Calculated properties

A surface Mo atom (bonded to 10 Mo, and to 2 Si of the adsorbate; level with the adsorbate-free surface's top heavy atom) beside reacted Si2Cl6 (split into 2 × ClSi (on Mo) and 4 × Cl (on Mo)) on clean Mo(110) (coverage 0.89 per nm²) was studied in r2SCAN+rVV10 (remark: other products may be lower), where its minimum bond distance r_min(Mo–Mo) equals 2.65 Å, its Mo-Mo bond length (max) equals 3.20 Å, its shortest Mo–Si bond length to the adsorbate equals 2.39 Å and its distance from Mo to its farthest bonded Si neighbour in the adsorbate equals 2.43 Å.